DFT results

According to PBEsol, a LaNiZn(11-21) slab (space group P-62m) (another cut, no spin) has a surface energy of 1.1 J/m2.
At the r2SCAN level, the (104) surface of LiMg2AlO4 (space group Pmc21) shows a surface energy of 1.6 J/m2.
At the r2SCAN+rVV10 level, thallium tungstate (space group C222<sub>1</sub>) shows a magnetic moment of 0.0 μB/atom.
At the HSE06 with spin-orbit coupling level, NiHf2S4 (space group C2/m) shows a theoretical band gap of 0.9 eV.
At the r2SCAN level, ordered Hg<sub>0.5</sub>Cd<sub>0.25</sub>Zn<sub>0.25</sub>S (space group Cm) shows an electronic permittivity by r2SCAN of 7.66.
At the r2SCAN+rVV10 level, Cd<sub>2</sub>In<sub>2</sub>Te<sub>5</sub> (space group C2) shows a density of 5.74 g/cm³, an energy above competing phases of 12 meV/atom and a cohesive energy of 2.75 eV/atom.
At the HSE06 level, SrAlSnN<sub>3</sub> (space group Pmc2<sub>1</sub>) shows a theoretical least direct gap of 2.42 eV, a theoretical band gap with spin-orbit coupling of 2.39 eV, a density of 5.13 g/cm³ and an energy above competing phases of 65 meV/atom.
At the LAK level, SrCa2P2 (space group P-3m1) shows a density of 2.64 g/cm³ and an energy above competing phases of -51 meV/atom.